Relaxed structures from a DFT study of interstitial O near the interface of amorphous Al2O3 on amorphous In3GaZn2O8

They can include metastable forms and reference structures, such as a clean host or a free molecule. Learned potentials proposed many of the starting structures, and made any amorphous part.

A periodic cell (Al52Ga10In30O159Zn20, charge -2), relaxed in r2SCAN:
271
Lattice="11 0 0 0 11 0 0 0 26.1985" pbc="T T T"
O 0.391 10.108 0.219
In 8.342 3.466 0.291
O 7.56 9.411 0.25
In 2.576 3.713 0.597
O 5.611 7.094 0.621
Zn 3.597 0.33 0.74
Zn 6.894 0.149 0.812
O 9.302 5.139 1.002
Ga 5.774 5.199 1.038
O 6 3.126 1.129
In 3.529 7.43 1.091
In 9.425 9.127 1.108
O 1.377 7.754 1.181
O 3.891 5.177 1.405
In 0.137 6.054 1.419
Zn 0.068 2.451 1.568
O 9.201 2.235 1.707
O 3.309 9.673 1.729
O 3.313 2.019 1.9
Zn 1.37 9.728 1.964
O 1.077 3.97 2.278
O 9.449 7.484 2.429
O 5.858 0.076 2.455
O 0.878 0.818 2.56
O 8.866 10.516 2.598
Zn 8.491 5.69 2.681
In 5.355 2.096 2.784
O 6.562 5.584 2.752
O 3.967 7.252 3.162
Zn 4.13 5.154 3.401
Ga 10.357 0.118 3.492
Ga 2.354 1.565 3.469
Zn 8.872 2.721 3.524
O 0.584 6.521 3.624
O 0.26 9.456 3.643
In 4.305 9.462 3.567
O 7.171 1.952 3.948
O 9.45 4.493 4.025
Ga 10.192 7.731 4.141
O 4.724 3.497 4.183
O 6.169 8.911 4.217
In 7.285 10.693 4.182
O 3.54 0.368 4.275
In 0.656 4.436 4.306
Zn 2.335 7.122 4.283
O 10.03 1.488 4.62
In 6.433 6.867 4.558
O 2.68 5.285 4.812
O 1.776 2.581 4.899
O 8.544 7.13 5.04
O 2.947 8.719 5.225
Zn 1.182 9.497 5.402
In 6.305 2.873 5.63
O 8.816 10.159 5.642
O 6.855 4.99 5.678
O 10.839 8.113 5.916
Zn 4.299 0.506 6.048
O 6.326 0.494 5.99
In 8.968 4.974 6.078
In 3.117 3.916 6.229
O 0.133 4.877 6.292
O 5.166 6.935 6.263
In 9.182 1.042 6.514
Zn 1.173 1.612 6.549
O 4.491 2.385 6.605
O 8.115 2.945 6.751
In 8.865 8.397 6.893
O 1.116 10.675 6.89
Zn 0.382 6.586 7.085
In 3.893 8.252 7.134
Zn 5.881 5.494 7.321
O 10.598 2.118 7.473
O 4.297 10.297 7.596
O 9.361 6.411 7.673
O 2.114 2.854 7.768
O 1.773 7.777 7.886
O 7.155 8.741 8.036
In 6.445 10.767 8.004
O 4.165 4.736 8.051
Ga 0.9 9.484 8.255
O 8.378 0.561 8.426
In 3.994 2.538 8.701
O 5.957 1.739 8.892
In 7.796 2.795 8.87
O 6.831 4.832 8.905
O 10.162 9.157 8.856
In 0.352 3.045 9.138
O 4.371 8.039 9.242
Zn 8.627 5.627 9.301
O 9.429 3.876 9.745
Zn 2.241 7.519 9.843
O 1.8 9.64 9.867
In 3.937 10.094 9.857
O 3.257 1.048 9.954
In 4.779 5.225 10.03
In 6.558 8.21 9.996
O 6.054 10.268 10.183
In 9.258 0.103 10.262
O 10.895 1.304 10.302
O 1.769 3.825 10.424
O 8.497 7.244 10.433
Ga 10.141 8.118 10.458
Zn 1.527 0.448 10.687
O 4.572 3.268 10.698
O 0.501 6.948 10.683
Zn 5.938 1.578 10.876
O 7.949 1.707 10.887
O 3.167 6.325 11.056
O 5.989 6.474 11.122
Ga 2.947 2.859 11.579
O 9.822 9.562 11.641
In 1.359 5.383 11.933
In 9.132 3.001 11.977
O 3.711 9.524 12.005
Zn 7.869 6.492 12.18
O 2.086 1.384 12.306
In 4.485 7.46 12.292
O 10.776 4.056 12.492
O 5.316 1.237 12.634
O 7.905 4.645 12.578
O 6.287 8.554 12.552
Zn 5.471 10.333 12.759
O 2.862 4.166 12.869
O 10.002 1.361 13.248
Ga 9.89 9.059 13.499
Ga 0.814 1.475 13.602
O 8.7 7.621 13.553
In 2.435 9.432 13.66
O 0.586 8.41 13.813
O 3.411 7.504 13.997
Ga 5.867 2.144 14.111
O 0.842 5.747 14.104
O 7.71 2.497 14.227
O 5.657 3.973 14.206
Al 10.884 4.308 14.229
Al 7.533 4.32 14.279
Zn 3.815 4.526 14.389
O 1.319 10.975 14.544
In 7.055 8.447 14.581
O 6.128 10.305 14.613
O 0.857 2.918 14.736
O 9.351 4.621 15.045
O 9.315 9.991 15.011
Al 0.638 7.164 15.103
In 9.07 1.144 15.171
O 7.202 5.752 15.351
O 5.031 1.571 15.715
O 3.04 9.379 15.712
O 4.003 5.738 15.935
Al 3.618 7.624 15.856
O 5.53 7.645 15.92
O 10.173 7.356 16.044
Al 8.847 6.172 16.07
Al 5.939 0.077 16.158
O 2.949 3.519 16.259
O 1.92 6.904 16.262
Al 1.776 10.515 16.259
Al 5.724 5.798 16.409
O 7.502 0.737 16.484
Al 1.186 2.641 16.496
O 7.974 8.18 16.563
O 10.351 2.079 16.667
Al 2.326 5.189 16.694
Al 9.544 9.221 16.731
O 2.014 1.134 16.874
Al 4.483 2.829 16.876
O 0.625 4.327 17.044
O 0.357 9.687 16.995
O 5.737 4.086 17.17
Al 9.73 3.573 17.433
O 5.474 9.848 17.356
Al 6.433 8.214 17.47
O 8.82 5.145 17.551
O 8.089 2.793 17.878
O 3.921 7.741 17.873
O 6.523 6.331 17.984
Al 7.253 4.324 18.122
O 8.842 10.294 18.053
Al 8.047 0.969 18.204
O 2.642 10.266 18.237
O 4.211 1.978 18.373
O 2.568 5.269 18.445
Al 4.11 9.397 18.368
Al 2.518 1.118 18.703
Al 0.94 9.564 18.707
O 1.431 2.581 18.817
Al 2.816 6.909 18.96
O 6.487 0.555 19.125
Al 1.112 4.364 19.086
O 10.239 3.552 19.209
O 1.489 7.96 19.242
O 6.722 8.472 19.224
O 10.386 9.003 19.435
O 0.812 0.229 19.525
O 0.079 5.747 19.526
O 9.288 1.112 19.611
Al 10.868 1.889 19.594
Al 7.214 6.771 19.661
Al 5.114 1.519 19.868
O 7.5 4.713 19.878
Al 9.397 10.348 19.93
Al 9.442 5.05 19.999
O 8.931 6.806 20.04
Al 10.754 7.405 19.989
O 4.543 9.363 20.163
Al 6.406 10.009 20.19
O 3.406 0.895 20.369
O 3.545 6.719 20.546
O 5.903 2.833 20.904
O 1.893 4.299 20.904
O 5.992 6.383 20.916
O 7.99 10.075 20.961
O 0.483 1.901 21.304
Al 6.152 4.631 21.292
Al 4.876 7.766 21.302
Al 0.874 0.152 21.399
O 5.605 0.349 21.379
Al 3.802 10.503 21.458
Al 3.004 5.473 21.645
O 2.078 9.85 21.567
O 9.796 4.663 21.729
O 0.191 7.382 21.703
O 10.336 10.406 21.68
Al 1.446 3.071 22.085
O 6.169 8.736 22.057
Al 6.466 1.696 22.203
O 4.405 4.535 22.221
Al 1.736 8.144 22.413
Al 0.206 5.727 22.576
O 3.636 8.251 22.582
Al 7.638 9.464 22.558
O 8.147 2.125 22.695
O 7.19 4.742 22.819
O 1.986 6.292 22.817
Al 8.752 3.843 22.897
O 2.812 2.344 22.983
O 0.743 4.038 23.321
O 3.985 10.866 23.294
Al 10.477 9.977 23.365
O 0.975 0.392 23.46
Al 4.17 3.342 23.503
O 9.032 8.818 23.45
O 7.082 10.915 23.604
O 5.612 2.315 23.661
Al 2.63 0.8 23.854
O 0.774 8.8 23.879
O 10.2 5.934 24.017
O 5.049 6.386 24.103
Al 8.353 1.142 24.204
Al 6.594 5.689 24.218
Al 4.143 7.833 24.2
Al 5.419 10.691 24.321
Al 9.34 7.357 24.461
O 9.802 0.233 24.576
O 9.322 3.504 24.554
O 7.623 7.029 24.831
Al 0.011 4.081 24.904
O 5.366 9.015 24.851
Al 0.491 0.665 25.328
O 4.044 3.345 25.282
O 2.825 8.006 25.351
O 2.332 0.693 25.549
O 7.466 1.706 25.634
Al 5.704 2.517 25.58
O 6.618 4.542 25.571
Al 1.034 8.435 25.642
O 5.197 0.684 25.803
O 0.395 2.419 25.807
Al 6.574 8.124 25.797
O 10.273 7.819 25.882
O 1.087 5.003 25.991

A periodic cell (Al52Ga10In30O159Zn20, charge -1, net moment 1 μB), relaxed in HSE06:
271
Lattice="11 0 0 0 11 0 0 0 26.1985" pbc="T T T"
O 0.364 10.045 0.216
In 8.308 3.496 0.349
O 7.563 9.438 0.253
O 5.572 7.152 0.63
In 2.61 3.725 0.654
Zn 6.946 0.194 0.814
Zn 3.631 0.312 0.773
O 9.275 5.144 1.039
Ga 5.774 5.261 1.048
O 6.013 3.167 1.134
In 3.501 7.438 1.103
O 1.345 7.69 1.15
In 9.41 9.074 1.089
O 3.898 5.195 1.417
In 0.127 5.993 1.415
Zn 0.083 2.394 1.609
O 9.21 2.244 1.708
O 3.296 9.649 1.754
O 3.322 2.009 1.922
Zn 1.359 9.693 1.961
O 1.08 3.948 2.278
O 5.877 0.104 2.437
O 9.476 7.471 2.412
O 0.887 0.778 2.582
O 8.879 10.48 2.587
Zn 8.492 5.695 2.73
In 5.386 2.107 2.77
O 6.553 5.637 2.759
O 3.935 7.24 3.159
Zn 4.15 5.146 3.424
Ga 10.352 0.07 3.506
Ga 2.371 1.523 3.486
Zn 8.892 2.682 3.541
O 0.585 6.478 3.612
O 0.27 9.421 3.643
In 4.274 9.417 3.594
O 7.18 1.935 3.958
O 9.459 4.464 4.035
Ga 10.214 7.709 4.121
O 4.756 3.477 4.173
O 6.153 8.913 4.203
In 7.277 10.682 4.173
O 3.533 0.316 4.296
In 0.665 4.411 4.311
Zn 2.33 7.073 4.296
O 10.041 1.446 4.627
In 6.452 6.881 4.583
O 2.688 5.238 4.83
O 1.783 2.555 4.898
O 8.553 7.121 5.005
O 2.94 8.672 5.235
Zn 1.187 9.468 5.41
In 6.313 2.863 5.622
O 8.817 10.152 5.626
O 6.873 4.975 5.676
O 10.839 8.082 5.898
O 6.356 0.483 6.003
Zn 4.337 0.488 6.051
In 8.976 4.94 6.072
In 3.103 3.877 6.249
O 0.134 4.852 6.282
O 5.172 6.916 6.254
In 9.167 1.025 6.513
Zn 1.162 1.584 6.549
O 4.507 2.377 6.605
O 8.109 2.923 6.756
In 8.884 8.38 6.856
O 1.132 10.647 6.89
Zn 0.372 6.563 7.078
In 3.894 8.223 7.121
Zn 5.874 5.457 7.307
O 10.589 2.094 7.468
O 9.348 6.383 7.643
O 4.333 10.251 7.585
O 2.121 2.813 7.782
O 1.777 7.75 7.873
O 7.175 8.718 7.976
In 6.461 10.737 8.008
O 4.162 4.702 8.052
Ga 0.913 9.457 8.248
O 8.379 0.543 8.434
In 4.006 2.494 8.697
O 10.173 9.109 8.807
O 5.964 1.706 8.921
In 7.785 2.772 8.863
O 6.822 4.799 8.901
In 0.343 3.002 9.133
O 4.382 7.989 9.204
Zn 8.623 5.588 9.269
O 9.422 3.837 9.74
Zn 2.204 7.503 9.833
In 3.965 10.041 9.838
O 3.307 0.986 9.927
In 6.543 8.128 9.884
O 1.824 9.608 9.851
In 4.741 5.217 10.013
O 6.074 10.162 10.167
In 9.257 0.114 10.265
O 10.925 1.25 10.273
O 1.723 3.83 10.423
O 8.469 7.202 10.409
Ga 10.104 8.086 10.396
Zn 1.579 0.436 10.665
O 4.535 3.264 10.689
O 0.466 6.933 10.676
Zn 5.925 1.609 10.898
O 7.959 1.706 10.901
O 3.144 6.324 11.043
O 5.952 6.469 11.091
Ga 2.913 2.911 11.582
O 9.787 9.53 11.581
In 1.324 5.386 11.919
In 9.132 3.016 11.962
O 3.717 9.511 12.009
Zn 7.816 6.472 12.166
O 2.095 1.416 12.282
In 4.453 7.445 12.279
O 10.763 4.051 12.505
O 7.91 4.623 12.631
O 6.243 8.473 12.634
O 5.382 1.198 12.66
Zn 5.498 10.289 12.764
O 2.861 4.214 12.863
O 10.025 1.387 13.258
Ga 9.884 9.005 13.407
O 8.688 7.591 13.54
Ga 0.838 1.49 13.59
In 2.455 9.428 13.666
O 0.597 8.423 13.785
O 3.412 7.51 14.008
Ga 5.895 2.111 14.137
O 0.817 5.748 14.066
O 5.663 3.932 14.236
Al 10.88 4.303 14.238
O 7.723 2.473 14.329
Al 7.535 4.29 14.325
Zn 3.828 4.506 14.396
O 1.383 0 14.535
In 7.04 8.405 14.581
O 6.18 10.295 14.635
O 0.887 2.93 14.732
O 9.344 9.969 14.905
O 9.374 4.604 15.12
Al 0.675 7.159 15.051
In 9.122 1.113 15.166
O 7.204 5.729 15.382
O 3.066 9.388 15.717
O 5.092 1.559 15.768
O 4.012 5.742 15.946
Al 3.619 7.625 15.866
O 10.202 7.363 15.993
O 5.537 7.647 15.957
Al 8.84 6.194 16.087
Al 5.95 0.042 16.176
O 1.919 6.892 16.243
Al 1.817 10.537 16.249
O 2.977 3.521 16.281
Al 5.723 5.809 16.436
O 7.549 0.669 16.528
Al 1.204 2.649 16.486
O 8.015 8.121 16.538
Al 9.637 9.125 16.52
O 10.36 2.087 16.647
Al 2.349 5.194 16.711
O 2.029 1.151 16.888
Al 4.511 2.832 16.901
O 0.375 9.7 16.943
O 0.641 4.322 17.041
O 5.745 4.104 17.204
Al 9.753 3.604 17.381
O 5.493 9.836 17.381
Al 6.476 8.216 17.481
O 8.833 5.172 17.585
O 8.849 10.383 17.653
O 8.098 2.815 17.874
O 3.855 7.76 17.888
O 6.523 6.362 18
Al 7.261 4.351 18.136
Al 8.052 1.039 18.238
O 2.635 10.29 18.241
O 4.248 1.975 18.397
Al 4.101 9.408 18.368
O 2.539 5.306 18.461
Al 2.557 1.141 18.713
Al 0.884 9.634 18.672
O 1.454 2.59 18.838
Al 2.717 6.962 18.965
O 6.54 0.565 19.149
Al 1.09 4.383 19.083
O 10.247 3.542 19.177
O 1.369 8.024 19.21
O 6.781 8.512 19.23
O 10.221 9.113 19.321
O 9.344 1.012 19.535
O 0.053 5.788 19.468
O 0.814 0.227 19.576
Al 10.906 1.895 19.585
Al 7.197 6.789 19.678
Al 5.144 1.536 19.907
O 7.485 4.75 19.882
Al 9.435 5.069 19.937
Al 10.68 7.464 19.93
O 8.916 6.83 20.022
O 4.549 9.388 20.157
Al 6.419 10.01 20.241
Al 9.506 10.403 20.25
O 3.41 0.921 20.389
O 3.458 6.786 20.555
O 5.91 2.863 20.938
O 1.847 4.336 20.918
O 5.946 6.412 20.908
O 8.001 10.149 21.045
O 0.482 1.914 21.312
Al 6.146 4.66 21.32
Al 4.838 7.795 21.3
O 5.621 0.393 21.379
Al 0.961 0.195 21.464
Al 3.829 10.534 21.465
O 9.826 4.65 21.631
O 0.159 7.446 21.643
O 2.115 9.86 21.579
Al 2.956 5.514 21.653
O 10.421 10.418 21.751
O 6.155 8.805 22.004
Al 1.406 3.114 22.1
O 4.367 4.581 22.231
Al 6.503 1.736 22.256
Al 1.714 8.16 22.396
Al 0.115 5.762 22.518
O 3.622 8.245 22.598
Al 7.575 9.551 22.632
O 8.166 2.269 22.705
O 7.186 4.832 22.841
O 1.89 6.309 22.809
O 2.774 2.405 23.028
Al 8.826 4.064 22.975
O 0.651 4.053 23.335
O 4.007 10.922 23.285
Al 10.459 9.98 23.431
O 1.017 0.406 23.462
Al 4.155 3.39 23.522
O 8.986 8.884 23.468
O 7.079 0.048 23.594
O 5.599 2.372 23.681
O 9.844 5.904 23.772
Al 2.659 0.838 23.881
O 0.752 8.798 23.874
O 5.006 6.418 24.131
Al 8.459 1.359 24.227
Al 6.556 5.744 24.241
Al 4.133 7.882 24.221
Al 5.431 10.777 24.332
Al 9.248 7.376 24.419
O 9.825 0.283 24.572
O 9.355 3.389 24.605
O 7.551 7.103 24.84
O 5.368 9.082 24.826
Al 0.084 3.823 24.959
Al 0.536 0.578 25.348
O 4.029 3.364 25.305
O 2.813 8.024 25.363
O 2.362 0.591 25.559
O 7.466 1.758 25.65
Al 5.699 2.55 25.593
O 6.62 4.606 25.596
Al 1.012 8.392 25.632
O 5.202 0.73 25.82
O 10.251 7.767 25.809
Al 6.533 8.186 25.818
O 0.457 2.296 25.851
O 1.041 4.901 25.985

A periodic cell (Al52Ga10In30O159Zn20, charge -2), relaxed in HSE06:
271
Lattice="11 0 0 0 11 0 0 0 26.1985" pbc="T T T"
O 0.405 10.105 0.23
In 8.336 3.511 0.275
O 7.531 9.386 0.27
In 2.595 3.736 0.576
O 5.594 7.13 0.645
Zn 3.542 0.344 0.779
Zn 6.857 0.107 0.855
Ga 5.765 5.236 1.032
O 9.318 5.166 1.011
O 5.956 3.149 1.143
In 3.522 7.44 1.093
In 9.39 9.116 1.109
O 1.363 7.726 1.174
O 3.885 5.194 1.405
In 0.16 6.021 1.427
Zn 0.056 2.509 1.553
O 9.19 2.308 1.713
O 3.283 9.676 1.756
O 3.305 2.046 1.928
Zn 1.347 9.7 1.964
O 1.081 4.011 2.282
O 9.439 7.507 2.439
O 5.835 0.087 2.518
O 0.856 0.855 2.549
O 8.846 10.532 2.577
Zn 8.487 5.716 2.671
In 5.353 2.115 2.788
O 6.553 5.617 2.76
O 3.953 7.258 3.154
Zn 4.114 5.148 3.395
Ga 10.338 0.146 3.452
Ga 2.335 1.564 3.468
Zn 8.858 2.737 3.528
O 0.58 6.527 3.627
O 0.24 9.483 3.632
In 4.293 9.466 3.571
O 7.159 1.963 3.958
O 9.446 4.511 4.028
Ga 10.195 7.741 4.125
O 4.723 3.499 4.198
O 6.147 8.917 4.23
In 7.267 10.694 4.186
O 3.484 0.348 4.298
In 0.649 4.448 4.309
Zn 2.341 7.109 4.278
O 10.016 1.489 4.611
In 6.428 6.879 4.561
O 2.674 5.274 4.83
O 1.766 2.592 4.891
O 8.536 7.14 5.031
O 2.945 8.709 5.216
Zn 1.188 9.507 5.369
In 6.309 2.883 5.623
O 8.799 10.175 5.628
O 6.854 4.992 5.686
O 10.835 8.122 5.893
Zn 4.305 0.513 6.041
O 6.327 0.501 5.99
In 8.959 4.998 6.053
In 3.125 3.885 6.209
O 0.11 4.873 6.285
O 5.161 6.933 6.257
In 9.16 1.056 6.485
Zn 1.166 1.6 6.524
O 4.512 2.392 6.617
O 8.112 2.949 6.751
In 8.873 8.406 6.844
O 1.169 10.665 6.868
Zn 0.371 6.59 7.059
In 3.894 8.262 7.101
Zn 5.855 5.478 7.313
O 10.6 2.048 7.487
O 9.351 6.421 7.646
O 4.313 10.288 7.589
O 2.122 2.837 7.747
O 1.784 7.77 7.852
O 7.159 8.741 7.957
In 6.438 10.761 7.987
O 4.168 4.714 8.077
Ga 0.932 9.475 8.217
O 8.361 0.556 8.393
In 3.991 2.534 8.702
In 7.777 2.786 8.848
O 10.183 9.151 8.782
O 5.953 1.722 8.908
O 6.824 4.822 8.911
In 0.363 3.018 9.108
O 4.363 8.033 9.198
Zn 8.634 5.601 9.26
O 9.437 3.846 9.697
Zn 2.26 7.518 9.803
O 1.823 9.639 9.834
In 6.541 8.151 9.853
In 3.963 10.083 9.857
O 3.285 1.033 9.951
In 4.797 5.204 10.045
In 9.276 0.108 10.183
O 6.078 10.182 10.151
O 10.903 1.302 10.303
Ga 10.138 8.088 10.35
O 1.798 3.801 10.37
O 8.489 7.231 10.382
O 0.502 6.929 10.615
Zn 1.548 0.445 10.666
O 4.576 3.256 10.704
Zn 5.942 1.593 10.887
O 7.968 1.69 10.861
O 3.186 6.331 11.037
O 5.978 6.524 11.092
O 9.852 9.557 11.516
Ga 2.942 2.861 11.579
In 1.383 5.36 11.842
In 9.176 2.987 11.895
O 3.727 9.538 12.007
Zn 7.845 6.478 12.142
O 2.074 1.39 12.3
In 4.464 7.475 12.292
O 10.851 3.964 12.396
O 7.923 4.595 12.51
O 5.372 1.185 12.646
O 6.219 8.5 12.723
O 2.868 4.178 12.847
Zn 5.54 10.303 12.845
O 9.98 1.389 13.289
Ga 9.916 9.046 13.324
O 8.701 7.665 13.452
Ga 0.802 1.47 13.597
O 0.607 8.416 13.741
In 2.458 9.456 13.657
O 5.675 3.957 14.05
O 0.827 5.715 13.956
O 3.409 7.556 14.008
Ga 5.894 2.123 14.107
Al 10.911 4.255 14.119
Al 7.517 4.302 14.215
O 7.697 2.478 14.388
Zn 3.839 4.497 14.399
O 1.331 10.975 14.531
In 7.117 8.427 14.626
O 6.399 10.396 14.671
O 0.817 2.895 14.755
O 9.361 4.574 14.859
Al 0.707 7.106 14.947
O 9.424 9.978 14.867
In 9.068 1.118 15.214
O 7.268 5.832 15.25
O 3.036 9.421 15.712
O 5.209 1.552 15.755
O 10.157 7.26 15.843
O 4.052 5.824 15.915
Al 3.623 7.663 15.878
Al 8.956 5.918 15.963
O 5.604 7.713 15.975
O 3.023 3.557 16.149
Al 6.104 0.069 16.245
O 1.907 6.899 16.182
Al 9.734 8.957 16.329
Al 1.772 10.551 16.252
Al 5.797 5.86 16.363
Al 1.056 2.7 16.527
O 10.194 2.2 16.716
Al 2.399 5.208 16.693
O 8.047 8.503 16.666
O 7.744 0.481 16.818
Al 4.519 2.858 16.801
O 1.854 1.175 16.872
O 5.786 4.119 16.869
O 0.266 9.715 16.942
O 0.754 4.384 17.057
O 5.489 9.892 17.409
O 8.848 5.13 17.489
Al 6.492 8.275 17.533
Al 9.408 3.502 17.621
O 3.822 7.835 17.863
O 6.507 6.365 18.004
O 7.787 2.867 18.078
O 4.15 1.881 18.189
O 2.569 10.312 18.205
Al 7.806 1.18 18.448
Al 6.719 4.304 18.412
O 2.562 5.359 18.446
Al 4.083 9.48 18.38
Al 2.536 1.169 18.671
Al 0.825 9.643 18.68
O 1.382 2.595 18.826
Al 1.101 4.418 19.02
Al 2.722 7.003 18.957
O 1.319 8.022 19.162
O 6.372 0.671 19.317
O 10.118 3.483 19.269
O 6.782 8.55 19.276
O 10.157 9.114 19.294
O 9.3 0.867 19.38
O 5.303 3.879 19.429
O 0.012 5.75 19.503
O 0.775 0.223 19.595
Al 10.869 1.867 19.583
Al 7.199 6.787 19.733
Al 5.056 2.039 19.787
O 7.582 4.815 19.938
Al 10.665 7.456 19.934
Al 9.398 5.085 20.044
O 8.925 6.88 20.076
O 4.508 9.4 20.164
Al 6.324 10.034 20.34
Al 9.463 10.347 20.298
O 3.474 1.053 20.361
O 3.408 6.818 20.556
O 1.84 4.32 20.869
O 5.887 6.364 20.87
Al 5.98 4.51 21.099
O 7.955 10.189 21.104
O 0.43 1.911 21.316
O 5.989 2.662 21.252
Al 4.83 7.76 21.299
Al 0.927 0.199 21.485
Al 3.836 10.633 21.471
O 5.59 0.133 21.644
Al 2.962 5.483 21.614
O 0.191 7.449 21.636
O 2.128 9.918 21.576
O 9.753 4.695 21.769
O 10.402 10.399 21.772
O 6.216 8.633 22.018
Al 1.419 3.105 22.067
O 4.324 4.514 22.218
Al 6.492 1.486 22.38
Al 1.75 8.151 22.396
Al 0.177 5.758 22.551
O 3.63 8.244 22.603
Al 7.569 9.446 22.66
O 8.177 2.06 22.799
O 7.106 4.723 22.808
O 1.941 6.308 22.785
Al 8.653 3.841 22.892
O 2.774 2.35 22.979
O 0.722 4.061 23.304
O 3.885 10.871 23.395
O 0.944 0.408 23.503
Al 4.197 3.287 23.477
O 9.027 8.836 23.471
Al 10.487 9.967 23.468
O 7.075 10.906 23.714
O 5.571 2.172 23.791
Al 2.583 0.856 23.917
O 0.788 8.794 23.882
O 10.247 5.989 24.032
Al 6.562 5.679 24.188
O 5.025 6.401 24.171
Al 4.132 7.851 24.215
Al 8.356 1.129 24.312
Al 5.353 10.742 24.362
Al 9.322 7.361 24.473
O 9.278 3.598 24.557
O 9.794 0.206 24.655
O 7.602 7.038 24.801
O 5.364 9.039 24.829
Al 10.979 4.132 24.875
O 4.034 3.34 25.273
Al 0.461 0.693 25.385
O 2.823 8.031 25.376
O 2.283 0.792 25.61
Al 5.667 2.481 25.639
O 6.624 4.594 25.61
Al 1.027 8.43 25.649
O 7.457 1.707 25.714
O 0.301 2.442 25.796
Al 6.546 8.116 25.775
O 5.175 0.655 25.906
O 10.25 7.862 25.877
O 1.088 4.984 25.989
